Calculated properties

Calculations on CsCl-type PdCu with OFR2 yield a net magnetic moment μ of 0.00 μB/atom.

Calculations on Ba(O2)3 in C2/c with r2SCAN yield a stabilization energy of the most stable spin configuration found, collinear or not, relative to the trial's own configuration of 0.0 meV per magnetic atom, a stabilisation energy of non-collinear magnetic order at fixed crystal structure of 0.0 meV per magnetic atom, an energy gain of noncollinear order over the lowest collinear state of 0.0 meV per magnetic atom, an energy gain of noncoplanar order over the lowest coplanar or collinear state of 0.0 meV per magnetic atom, a stabilisation of the most favourable collinear or non-collinear magnetic structure with respect to FM of 0.0 meV per magnetic atom and a net magnetization after relaxing the spin orientations of 0.41 T.

When DyFeO3 (Pnma) is measured, the saturation magnetisation is 0.0128 T (orthoferrite, weak net moment). With r2SCAN, we obtain for orthorhombic DyFeO3 (remark: 4f moments left out) a maximum on-site magnetic moment of 3.80 μ_B, a saturation magnetic polarisation Js of 0.00 T and a magnetic energy difference ΔE = E_other − EFM (lowest-energy other order) of -281 meV per magnetic atom.

Calculations on rhombohedral In3SbS4 in R-3m with r2SCAN+rVV10 yield a volume of 23.9 Å³ per atom.

With r2SCAN, we obtain for orthorhombic Y2Th2Cr8Al5GeC6 in Amm2 (remark: the magnetic order is undecided) a maximum on-site magnetic moment of 1.80 μ_B, a saturation magnetic polarisation Js of 0.01 T, a spin polarization ratio at the Fermi energy (absolute value) of 23 % and a magnetic energy difference ΔE = E_other − EFM (lowest-energy other order) of -130 meV per magnetic atom.

Calculations on trigonal Ni11Ir in P-3m1 with r2SCAN yield a shear modulus of 109 GPa and an elastic modulus of 283 GPa.

Calculations on monoclinic Sc2MgGeP4 in P2_1 with r2SCAN+rVV10 yield a volume of 20.6 Å³ per atom.

With r2SCAN+rVV10, we obtain for monoclinic Au2RuO6 in P2_1/c a net magnetic moment μ of 0.00 μB/atom.